Calculations on monoclinic LaAl4Am3O12 (C2) with r2SCAN yield a net magnetization of 0.30 Bohr magnetons per atom.
Calculations on trigonal AcFeIrO6 (P312) with r2SCAN+U yield a net magnetization of 0.00 Bohr magnetons per atom.
Calculations on tetragonal VMn2Al3 (P4mm) with r2SCAN yield a net magnetization of 0.40 Bohr magnetons per atom.
Calculations on ScHf2Co3 (P4/mmm) with r2SCAN yield a net magnetization of 0.36 Bohr magnetons per atom.
With r2SCAN, we obtain for orthorhombic Pd14AuGe (Amm2) a net magnetization of 0.21 Bohr magnetons per atom.
Calculations on Ce6Mg23P (Fm-3m) with r2SCAN yield a net magnetization of 0.27 Bohr magnetons per atom.
With r2SCAN, we obtain for cubic Ca6Zn2N (Fm-3m) a net magnetization of 0.09 Bohr magnetons per atom.
With r2SCAN, we obtain for cubic Ba2PuTcO6 (Fm-3m) a net magnetization of 0.00 Bohr magnetons per atom.
Calculations on KCeSiS4 (P21/m) with r2SCAN+rVV10 yield a net magnetization of 0.14 Bohr magnetons per atom.
Calculations on orthorhombic Zr7Co2Pd2 (Imm2) with r2SCAN yield a net magnetization of 0.00 Bohr magnetons per atom.
Calculations on trigonal KSrCrF6 (P-31c) with r2SCAN+U yield a net magnetization of 0.33 Bohr magnetons per atom.
With r2SCAN, we obtain for monoclinic K3Np2TiS6 (C2/m) a net magnetization of 0.75 Bohr magnetons per atom.
Calculations on tetragonal FeIr4ZnGa2 (P4/mmm) with r2SCAN yield a net magnetization of 0.55 Bohr magnetons per atom.
Calculations on trigonal Ra3Gd2MoO9 (P-3m1) with r2SCAN yield a net magnetization of 0.93 Bohr magnetons per atom.
With r2SCAN, we obtain for BaCuMnSe3 (P21/m) a net magnetization of 0.67 Bohr magnetons per atom.
With r2SCAN, we obtain for orthorhombic Mn2TiS4 (Imma) a net magnetization of 0.00 Bohr magnetons per atom.